Calculated properties

We ran rVV10 on Sn2SiGeO8 (Immm) and found that its bulk modulus is 202 GPa.
When Si2GeC (P-4m2) is calculated with DFT (PBEsol), the bulk modulus is 123 GPa.
When LaSiGeTaO8 (I-4m2, no. 119) is calculated with DFT (PBEsol), the bulk modulus is 193 GPa.
We ran PET-OMat-S (machine-learned potential) on Al3As2Bi (I-4m2, no. 119) and found that its bulk modulus is 54 GPa.
We ran PET-OMAD-S (machine-learned potential) on Zn2HgCd2Se3S2 (Cm, no. 8) and found that its bulk modulus is 59 GPa.
When Co2RhRu (P4/mmm, no. 123) is calculated with DFT (PBE), the bulk modulus is 236 GPa.
When Y2Lu2S5O (C2) is calculated with MACE-MPA-0 (machine-learned potential), the bulk modulus is 75 GPa.
When In2AlP2Sb (Imm2) is calculated with DFT (PBEsol), the bulk modulus is 62 GPa.